Simulation summary

Within rev-vdW-DF2, monoclinic KPtAsS2 (P21) is found to have a volume of 24.4 Å³/atom. Within DFT (r2SCAN), GdYAl2O6 (Pmn21) is found to have a calculated band gap of 4.97 eV. Within RPBE, the (102) surface of Mn2ZnAl (P4/mmm) (slab: large) is found to have an adsorption energy of H by RPBE of -0.47 eV, an adsorption energy of N by RPBE of -0.56 eV and an adsorption energy of H less that of N by RPBE of 0.09 eV. Within DFT (r2SCAN), rhombohedral CaAg3HfTa3O12 (R3c) is found to have a density of 8.60 g/cm³, an energy above competing phases of 35 meV/atom and a cohesive energy of 6.35 eV/atom. rhombohedral NaHf3Zr6Al6C12Bi2 (R-3m) was studied in DFT (r2SCAN), where its flatness of the equilibrium shape equals 6.1, its share of the equilibrium shape on its main form of face equals 77 %, its mean surface energy of the equilibrium shape equals 0.65 J/m², its formation energy of a 5 nm particle equals -0.579 eV per atom and its sphericity of the equilibrium shape equals 0.55. rhombohedral CoSc2SbI2 (R3m) (spin polarization neglected) was studied in r²SCAN+rVV10, where its density equals 5.39 g/cm³ and its cohesive energy equals 4.21 eV/atom. Within DFT (r2SCAN), monoclinic Cu2SiSe3 (Cc) is found to have a shear modulus of 32 GPa and a Young's modulus of 83 GPa. ZnIn3Te5 (P3m1) was studied in rev-vdW-DF2, where its density equals 5.64 g/cm³, its energy above competing phases equals 78 meV/atom and its states at Fermi level equals 0.45 per eV per atom. The (111) surface of PaAl3 (Pm-3m) was studied in RPBE, where its adsorption energy of O by RPBE equals -2.16 eV. Within r²SCAN+U, monoclinic K2CuV2O8 (P21) (remark: the magnetic order is undecided) is found to have a largest atomic moment of 0.77 μB, a magnetisation of 0.06 T and a lead of parallel spins over the best other order of 0.0 meV per magnetic atom. trigonal W12Te2Se11S11 (P31m) was studied in r²SCAN+D4, where its energy of formation equals -0.69 eV/atom. The (100) surface of Pd6InBi11 (Cm) was studied in RPBE, where its adsorption energy of COOH by RPBE equals 0.04 eV, its adsorption energy of HCOO by RPBE equals -0.92 eV and its adsorption energy of COOH less that of HCOO by RPBE equals 0.96 eV. Within r²SCAN+rVV10, rhombohedral BeGaPSe (R3m) is found to have an energy of formation of -0.68 eV/atom. trigonal Zr3Be2PbSi2Bi (P3m1) was studied in DFT (r2SCAN), where its volume equals 19.0 Å³/atom. orthorhombic copper(I) perrhenate (Cmcm) was studied in r²SCAN+U+rVV10, where its net moment equals 0.00 μB/atom. The (011) surface plane of monoclinic Co4Ge3As (Pm) was studied in RPBE (remark: on the GeAs side of (011), nearest to Co), where its barrier to splitting gaseous H2 in RPBE equals 0.17 eV.